DFT results

PBEsol on HSE06 geometries gives an O vacancy (charge +2; 2.8 Å into the amorphous Si2N2O from the interface; nearest its centre are O at 2.1 Å, O at 2.2 Å and Si at 2.6 Å) in a stack of Si2N2O/Si(001) (remark: atoms' shifts narrowly missed their lab check; one small model of the interface) a defect-induced initial-state O 1s CLS of a single atom at 2.1 Å from the centre of the defect of 1.20 eV, a defect-induced initial-state O 1s CLS of a single atom at 2.2 Å from the centre of the defect of 1.28 eV, a defect-induced initial-state Si 2p CLS of a single atom at 2.6 Å from the centre of the defect of 1.00 eV, a defect-induced initial-state N 1s CLS of a single atom at 2.8 Å from the centre of the defect of 1.14 eV, a defect-induced Si 2p core-level binding energy shift (initial-state approximation, single atom at 2.8 Å from the defect centre, lower-valued of 2 groups there) of 0.77 eV and a defect-induced initial-state Si 2p binding-energy shift for one atom 2.8 Å from the defect center (higher-valued of 2 site types at that distance) of 0.99 eV. PBEsol on HSE06 geometries predicts that an O vacancy (charge +2; 0.6 Å into the amorphous SiO2 from the interface; nearest its centre are O at 1.5 Å, O at 2.0 Å and Si at 2.2 Å) in a stack of o-phase Hf0.5Zr0.5O2(100) on an amorphous SiO2 layer (remark: atoms' shifts narrowly missed their lab check; one small model of the interface; the alloy is an ordered stand-in; includes a wider rearrangement of the stack; atoms move off their sites) has a defect-induced initial-state O 1s CLS of a single atom at 1.5 Å from the centre of the defect of 0.31 eV, a defect-induced initial-state O 1s CLS of a single atom at 2.0 Å from the centre of the defect of -0.92 eV, a defect-induced initial-state Si 2p CLS of a single atom at 2.2 Å from the centre of the defect of 0.38 eV, a defect-induced initial-state Hf 4f CLS of a single atom at 2.3 Å from the centre of the defect of 0.03 eV, a defect-induced initial-state O 1s CLS of a single atom at 2.3 Å from the centre of the defect of 1.16 eV and a defect-induced initial-state O 1s CLS of a single atom at 2.6 Å from the centre of the defect of 0.55 eV. PBEsol on HSE06+D3(BJ) geometries predicts that an O dangling bond (backed by three Hf) (charge 0; spin moment 1 μB; 2.0 Å into the amorphous HfO2 from the interface; nearest its centre are O at 0.0 Å, Hf at 2.1 Å and Hf at 2.2 Å) in a stack of a-HfO2-coated MoS2 monolayer (remark: atoms' shifts narrowly missed their lab check; one small model of the interface; the carrier is trapped on other atoms nearby) has a defect-induced O 1s core-level binding energy shift (initial-state approximation, single atom at 2.9 Å from the defect centre, lower-valued of 2 groups there) of -0.10 eV, a defect-induced initial-state O 1s binding-energy shift for one atom 2.9 Å from the defect center (higher-valued of 2 site types at that distance) of 0.07 eV, a defect-induced initial-state O 1s CLS of a single atom at 3.0 Å from the centre of the defect of -0.05 eV, a defect-induced O 1s core-level binding energy shift (initial-state approximation, single atom at 3.1 Å from the defect centre, lower-valued of 2 groups there) of 0.35 eV, a defect-induced initial-state O 1s binding-energy shift for one atom 3.1 Å from the defect center (higher-valued of 2 site types at that distance) of 1.42 eV and a defect-induced initial-state O 1s CLS of a single atom at 3.2 Å from the centre of the defect of -0.01 eV. PBEsol on HSE06 geometries predicts that a Zn vacancy with added H (charge +2; spin moment 1 μB; 2.5 Å into the amorphous InGaZn4O7 from the interface; nearest its centre are O at 1.4 Å, Ga at 1.4 Å and O at 1.9 Å) in a stack of amorphous HfO2 on an amorphous InGaZn4O7 substrate (remark: atoms' shifts narrowly missed their lab check; one small model of the interface; includes a wider rearrangement of the stack; atoms move off their sites; the passivant doesn't stay bonded at the defect) has a defect-induced initial-state O 1s CLS of a single atom at 1.4 Å from the centre of the defect of 0.77 eV, a defect-induced initial-state Ga 2p CLS of a single atom at 1.4 Å from the centre of the defect of 0.49 eV, a defect-induced initial-state O 1s CLS of a single atom at 1.9 Å from the centre of the defect of 2.81 eV, a defect-induced initial-state O 1s CLS of a single atom at 2.0 Å from the centre of the defect of 0.19 eV, a defect-induced initial-state Zn 2p CLS of a single atom at 2.3 Å from the centre of the defect of -0.02 eV and a defect-induced initial-state In 3d CLS of a single atom at 2.5 Å from the centre of the defect of -0.06 eV. PBEsol on HSE06 geometries predicts that an O vacancy (charge 0; 4.2 Å into the amorphous Al2O3 from the interface; nearest its centre are Al at 1.5 Å, Al at 1.8 Å and Al at 1.9 Å) in a stack of amorphous ZrO2 on an amorphous Al2O3 substrate (remark: atoms' shifts narrowly missed their lab check; one small model of the interface) has a defect-induced O 1s core-level binding energy shift (initial-state approximation, single atom at 3.4 Å from the defect centre, lower-valued of 2 groups there) of -0.03 eV and an initial-state contribution to the defect-induced O 1s binding-energy shift ΔEB, averaged over 2 atoms 3.4 Å from the defect center (algebraically higher of 2 distinct shifts at that distance) of 0.04 eV. PBEsol on HSE06 geometries predicts that C on Si's site (charge 0; 0.9 Å into the 4H-SiC from the interface; nearest its centre are C at 0.0 Å, O at 1.4 Å and N at 1.5 Å) in a stack of nitrided SiO2 layer on (11-20)-oriented 4H-SiC (remark: atoms' shifts narrowly missed their lab check; one small model of the interface) has a defect-induced initial-state O 1s CLS of a single atom at 1.4 Å from the centre of the defect of 0.41 eV, a defect-induced initial-state N 1s CLS of a single atom at 1.5 Å from the centre of the defect of 0.42 eV, a defect-induced initial-state N 1s CLS of a single atom at 1.6 Å from the centre of the defect of 0.43 eV, a defect-induced initial-state C 1s CLS of a single atom at 1.6 Å from the centre of the defect of 0.63 eV, a defect-induced ΔEB(Si 2p) (initial state, one atom 2.8 Å from the defect center, 3rd highest of 3 distinct values there) of -0.07 eV and an initial-state Si 2p core-electron binding energy shift (ΔCEBE) induced by the defect on one atom lying 2.8 Å from its centre, the 2nd of 3 classes at that radius from highest to lowest value of 0.03 eV. PBEsol on HSE06 geometries predicts that C on O's site with added H (charge +7; 4.6 Å into the amorphous InGaZnO4 from the interface; nearest its centre are O at 1.4 Å, C at 1.6 Å and H at 1.6 Å) in a stack of amorphous Al2O3 on amorphous InGaZnO4 (remark: atoms' shifts narrowly missed their lab check; one small model of the interface; includes a wider rearrangement of the stack; an unsure alignment; atoms move off their sites) has a defect-induced initial-state O 1s binding-energy shift for one atom 2.5 Å from the defect center (higher-valued of 2 site types at that distance) of 0.68 eV, a defect-induced initial-state O 1s CLS of a single atom at 2.8 Å from the centre of the defect of 3.67 eV, a defect-induced initial-state Ga 2p CLS of a single atom at 3.1 Å from the centre of the defect of 0.58 eV, a defect-induced initial-state O 1s CLS of a single atom at 3.4 Å from the centre of the defect of 1.25 eV, a defect-induced initial-state Zn 2p CLS of a single atom at 3.5 Å from the centre of the defect of 1.10 eV and a defect-induced initial-state O 1s CLS of a single atom at 3.5 Å from the centre of the defect of 1.27 eV. PBEsol on HSE06+D3(BJ) geometries gives an O vacancy (charge +2; 1.5 Å into the amorphous HfO2 from the interface; nearest its centre are O at 1.4 Å, O at 2.0 Å and Hf at 2.0 Å) in a stack of a-HfO2-coated WSe2 monolayer (remark: atoms' shifts narrowly missed their lab check; one small model of the interface; includes a wider rearrangement of the stack) a defect-induced initial-state O 1s CLS of a single atom at 2.6 Å from the centre of the defect of 0.23 eV, a defect-induced initial-state O 1s CLS of a single atom at 3.1 Å from the centre of the defect of 0.42 eV, a defect-induced initial-state O 1s CLS of a single atom at 3.2 Å from the centre of the defect of 0.20 eV, a defect-induced initial-state O 1s CLS of a single atom at 3.4 Å from the centre of the defect of 0.51 eV, a defect-induced initial-state Se 3d CLS of a single atom at 3.6 Å from the centre of the defect of 0.14 eV and a defect-induced initial-state O 1s CLS of a single atom at 3.6 Å from the centre of the defect of 0.13 eV. PBEsol on HSE06 geometries gives an O vacancy with added H (charge +1; 1.1 Å into the amorphous Al2O3 from the interface; nearest its centre are H at 0.0 Å, Al at 1.7 Å and Al at 1.9 Å) in a stack of amorphous Al2O3 on an amorphous SiO2 substrate (remark: atoms' shifts narrowly missed their lab check; one small model of the interface) a defect-induced O 1s core-level binding energy shift (initial-state approximation, single atom at 2.7 Å from the defect centre, lower-valued of 2 groups there) of 0.67 eV, a defect-induced initial-state O 1s binding-energy shift for one atom 2.7 Å from the defect center (higher-valued of 2 site types at that distance) of 0.89 eV, a defect-induced O 1s core-level binding energy shift (initial-state approximation, single atom at 2.8 Å from the defect centre, lower-valued of 2 groups there) of 0.59 eV, a defect-induced initial-state O 1s binding-energy shift for one atom 2.8 Å from the defect center (higher-valued of 2 site types at that distance) of 0.93 eV, a defect-induced O 1s core-level binding energy shift (initial-state approximation, single atom at 2.9 Å from the defect centre, lower-valued of 2 groups there) of 0.53 eV and a defect-induced initial-state O 1s binding-energy shift for one atom 2.9 Å from the defect center (higher-valued of 2 site types at that distance) of 0.75 eV. PBEsol on HSE06 geometries predicts that interstitial H (charge -1; 3.3 Å into the Si0.5Ge0.5 from the interface; nearest its centre are H at 0.0 Å, Si at 1.7 Å and Si at 2.3 Å) in a stack of SiO2 on Si0.5Ge0.5(001) pseudomorphic to Si (remark: atoms' shifts narrowly missed their lab check; one small model of the interface; the alloy is an ordered stand-in) has a defect-induced initial-state O 1s CLS of a single atom at 3.9 Å from the centre of the defect of -0.39 eV and a mean initial-state Si 2p core-electron binding energy shift (ΔCEBE) induced by the defect on 3 atoms lying 4.3 Å from its centre of -0.30 eV. PBEsol on HSE06 geometries predicts that interstitial H (charge +1; 1.3 Å into the amorphous SiO2 from the interface; nearest its centre are H at 0.0 Å, O at 1.0 Å and Si at 2.3 Å) in a stack of m-HfO2(001) on a-SiO2 (remark: atoms' shifts narrowly missed their lab check; one small model of the interface) has a defect-induced initial-state O 1s CLS of a single atom at 1.0 Å from the centre of the defect of 2.31 eV, a defect-induced initial-state Si 2p CLS of a single atom at 2.3 Å from the centre of the defect of 0.95 eV, a defect-induced O 1s core-level binding energy shift (initial-state approximation, single atom at 2.7 Å from the defect centre, lower-valued of 2 groups there) of 0.39 eV, a defect-induced initial-state O 1s binding-energy shift for one atom 2.7 Å from the defect center (higher-valued of 2 site types at that distance) of 0.49 eV, a defect-induced initial-state O 1s CLS of a single atom at 2.8 Å from the centre of the defect of 0.64 eV and a defect-induced initial-state Hf 4f CLS of a single atom at 3.0 Å from the centre of the defect of 0.56 eV. PBEsol on HSE06 geometries gives an O vacancy with added 2 H (charge +4; 2.5 Å into the β-Ga2O3 from the interface; nearest its centre are O at 1.6 Å, Ga at 1.8 Å and O at 1.9 Å) in a stack of a-Al2O3/β-Ga2O3(-201) (remark: atoms' shifts narrowly missed their lab check; one small model of the interface; the glass has partly ordered; includes a wider rearrangement of the stack; atoms move off their sites; the passivant doesn't stay bonded at the defect) a defect-induced initial-state O 1s CLS of a single atom at 1.6 Å from the centre of the defect of 1.51 eV, a defect-induced initial-state Ga 2p CLS of a single atom at 1.8 Å from the centre of the defect of 1.08 eV, a defect-induced initial-state O 1s CLS of a single atom at 1.9 Å from the centre of the defect of 1.39 eV, a defect-induced initial-state O 1s CLS of a single atom at 2.1 Å from the centre of the defect of 1.17 eV, a defect-induced initial-state O 1s CLS of a single atom at 2.5 Å from the centre of the defect of 0.92 eV and a defect-induced initial-state O 1s CLS of a single atom at 2.8 Å from the centre of the defect of 1.32 eV. PBEsol on HSE06 geometries gives an O vacancy with added H (charge +1; 1.7 Å into the amorphous HfO2 from the interface; nearest its centre are H at 0.0 Å, O at 1.0 Å and O at 2.2 Å) in a stack of HfO2/Si(001) (remark: atoms' shifts narrowly missed their lab check; one small model of the interface; atoms move off their sites; the passivant doesn't stay bonded at the defect) a defect-induced initial-state O 1s CLS of a single atom at 1.0 Å from the centre of the defect of 1.51 eV, a defect-induced initial-state O 1s CLS of a single atom at 2.2 Å from the centre of the defect of 0.26 eV, a defect-induced initial-state O 1s CLS of a single atom at 2.6 Å from the centre of the defect of 0.33 eV, a defect-induced initial-state O 1s CLS of a single atom at 2.7 Å from the centre of the defect of 0.26 eV, a defect-induced initial-state Si 2p CLS of a single atom at 2.7 Å from the centre of the defect of 0.13 eV and a defect-induced initial-state Hf 4f CLS of a single atom at 2.8 Å from the centre of the defect of 0.29 eV. PBEsol on HSE06 geometries predicts that interstitial H (charge +1; 5.6 Å into the amorphous HfO2 from the interface; nearest its centre are H at 0.0 Å, O at 1.0 Å and O at 1.8 Å) in a stack of amorphous HfO2 on an amorphous In3GaZn2O8 substrate (remark: atoms' shifts narrowly missed their lab check; one small model of the interface) has a defect-induced initial-state O 1s CLS of a single atom at 1.0 Å from the centre of the defect of 1.26 eV, a defect-induced initial-state O 1s CLS of a single atom at 1.8 Å from the centre of the defect of 0.34 eV, a defect-induced initial-state Hf 4f CLS of a single atom at 2.3 Å from the centre of the defect of 0.44 eV, a defect-induced initial-state O 1s CLS of a single atom at 2.4 Å from the centre of the defect of 0.16 eV, a defect-induced initial-state Hf 4f CLS of a single atom at 2.5 Å from the centre of the defect of 0.16 eV and a defect-induced initial-state O 1s CLS of a single atom at 2.7 Å from the centre of the defect of 0.16 eV. PBEsol on HSE06 geometries gives an O vacancy (charge 0; 4.5 Å into the amorphous HfO2 from the SiO2/HfO2 interface nearest the channel's upper face; nearest its centre are Hf at 1.8 Å, Hf at 1.9 Å and O at 2.2 Å) in a stack of HfO2/SiO2 on Si(001) (remark: atoms' shifts narrowly missed their lab check; one small model of the interface) a defect-induced initial-state O 1s binding-energy shift for one atom 2.8 Å from the defect center (higher-valued of 2 site types at that distance) of 0.03 eV, a defect-induced initial-state O 1s CLS of a single atom at 2.9 Å from the centre of the defect of 0.08 eV, a defect-induced initial-state O 1s CLS of a single atom at 3.1 Å from the centre of the defect of 0.05 eV, a defect-induced initial-state O 1s CLS of a single atom at 3.2 Å from the centre of the defect of -0.17 eV, a defect-induced initial-state O 1s CLS of a single atom at 3.6 Å from the centre of the defect of -0.03 eV and a defect-induced initial-state O 1s CLS of a single atom at 3.7 Å from the centre of the defect of -0.22 eV. PBEsol on HSE06+D3(BJ) geometries predicts that an O dangling bond (backed by one Hf) with F in place of the O (charge 0; 1.5 Å into the amorphous HfO2 from the interface; nearest its centre are F at 0.0 Å, Hf at 1.9 Å and O at 2.9 Å) in a stack of amorphous HfO2 on monolayer WS2 (remark: atoms' shifts narrowly missed their lab check; one small model of the interface) has a defect-induced initial-state O 1s CLS of a single atom at 4.1 Å from the centre of the defect of -0.01 eV.